First-principles data

| Compound | Space group | System | Method | Result |
|---|---|---|---|---|
| Cu3 Ti2 | I4/mmm | (001) plane strained biaxially by +1% | mBEEF | average DOS within approximately ±0.2 eV of the Fermi level 0.573 states/eV per atom; spin polarisation in the vicinity of the Fermi level -13.56 %; largest atomic spin magnetic moment 0.465 μB |
| Co2 Pd1 Pt1 | P3m1 | with the lattice vectors of FeCo2Pd | rMS-RPBEl | average DOS within approximately ±0.2 eV of the Fermi level 0.719 states/eV per atom; Fermi velocity averaged over the Fermi surface 4.350 10⁵ m/s; spin polarisation in the vicinity of the Fermi level -51.25 %; largest atomic spin magnetic moment 1.905 μB |